HSE06, with r2SCAN's spin-orbit correction gives cubic HgIn₂O₄ in Fd-3m, #227 (wavelength: 355, thickness: 2000, diameter: 50, bias: 3, gap: HSE06, bands: semilocal, hole mobility: 20) (remark: with an input set by hand) a calculated photodiode E_g of 1.55 eV. HSE06, with r2SCAN's spin-orbit correction gives trigonal LiSrLaF₆ in P3, #143 a calculated photodiode E_g of 9.58 eV. HSE06, with r2SCAN's spin-orbit correction predicts that orthorhombic LiGe₂N₃ in Cmc2₁, #36 has a calculated photodiode E_g of 4.43 eV. HSE06, with r2SCAN's spin-orbit correction predicts that orthorhombic RaPtS₂ in Cmcm, #63 has a calculated photodiode E_g of 1.21 eV. HSE06, without spin-orbit coupling gives rocksalt ScN in Fm-3m, #225 (wavelength: 355, thickness: 2000, diameter: 80, bias: 5, gap: HSE06, bands: semilocal) a calculated photodiode E_g of 0.91 eV. HSE06, with r2SCAN's spin-orbit correction predicts that SrSCl in Immm has a calculated photodiode E_g of 3.11 eV. HSE06, with r2SCAN's spin-orbit correction predicts that orthorhombic Li₃BiO₄ in Pnma, #62 has a calculated photodiode E_g of 2.97 eV. HSE06, with r2SCAN's spin-orbit correction gives rhombohedral ordered Cd₀.₈Zn₀.₂S in R3m, #160 a calculated photodiode E_g of 2.26 eV. HSE06, with r2SCAN's spin-orbit correction predicts that sulvanite-type Cu₃VTe₄ has a calculated photodiode E_g of 1.01 eV. HSE06, with r2SCAN's spin-orbit correction gives cubic K₂Te in Fm-3m, #225 (wavelength: 850, thickness: 1500, diameter: 20, bias: 2, gap: HSE06, bands: hse06) a calculated photodiode E_g of 2.79 eV. HSE06, with r2SCAN's spin-orbit correction predicts that rhombohedral ordered Mg₀.₅Hg₀.₅O in R-3m, #166 has a calculated photodiode E_g of 3.08 eV. HSE06, with r2SCAN's spin-orbit correction gives perovskite SrCeO₃ a calculated photodiode E_g of 4.09 eV. HSE06, without spin-orbit coupling predicts that DyCu3S3 in R-3 (remark: 4f levels left out) has a calculated photodiode E_g of 2.19 eV. HSE06, with r2SCAN's spin-orbit correction gives orthorhombic ordered Sc₀.₅Ga₀.₅N in Pna2₁, #33 a calculated photodiode E_g of 4.55 eV. HSE06, with r2SCAN's spin-orbit correction gives trigonal K₄Hf₅O₁₂ in P-3m1, #164 a calculated photodiode E_g of 4.79 eV. HSE06, with r2SCAN's spin-orbit correction gives chalcopyrite AgAlSe₂ a calculated photodiode E_g of 2.26 eV. HSE06, with r2SCAN's spin-orbit correction gives monoclinic Ca₂Ge₃O₈ in C2/m, #12 a calculated photodiode E_g of 5.06 eV. HSE06, without spin-orbit coupling predicts that orthorhombic Tb₂S₃ in Pnma, #62 (remark: 4f levels left out) has a calculated photodiode E_g of 1.15 eV. HSE06, with r2SCAN's spin-orbit correction predicts that GeSeS in I212121 (wavelength: 980, thickness: 1500, diameter: 30, bias: 3, gap: HSE06, bands: hse06) has a calculated photodiode E_g of 2.68 eV. HSE06, without spin-orbit coupling gives MgO2 in Pa-3 a calculated photodiode E_g of 6.35 eV. HSE06, with r2SCAN's spin-orbit correction predicts that cubic ordered Mg₀.₂₅Cd₀.₇₅Se in P-43m, #215 has a calculated photodiode E_g of 1.92 eV. HSE06, with r2SCAN's spin-orbit correction predicts that orthorhombic SrAl₂Se₄ in Cccm, #66 has a calculated photodiode E_g of 4.06 eV. HSE06, with r2SCAN's spin-orbit correction predicts that monoclinic Sr₂P₂S₆ in P2₁/c, #14 has a calculated photodiode E_g of 4.27 eV. HSE06, without spin-orbit coupling predicts that rocksalt MgS has a calculated photodiode E_g of 3.80 eV. HSE06, with r2SCAN's spin-orbit correction gives 2H-LiNbSe₂ a calculated photodiode E_g of 1.01 eV. HSE06, with r2SCAN's spin-orbit correction predicts that Ga4TeSe3 in P63mc has a calculated photodiode E_g of 1.22 eV. HSE06, with r2SCAN's spin-orbit correction gives AgCuCdSnS4 in I-4 a calculated photodiode E_g of 1.08 eV. HSE06, with r2SCAN's spin-orbit correction gives monoclinic Mg₂CdSe₃ in Cc, #9 a calculated photodiode E_g of 2.77 eV. HSE06, with r2SCAN's spin-orbit correction predicts that PbTe3 in P21/m has a calculated photodiode E_g of 0.36 eV. HSE06, with r2SCAN's spin-orbit correction gives NaAg3O2 in Ibam a calculated photodiode E_g of 1.75 eV. HSE06, with r2SCAN's spin-orbit correction gives BaLaCuTe3 in Pnma a calculated photodiode E_g of 1.19 eV. HSE06, without spin-orbit coupling gives orthorhombic Zn₂SiO₅ in Imm2, #44 a calculated photodiode E_g of 4.40 eV.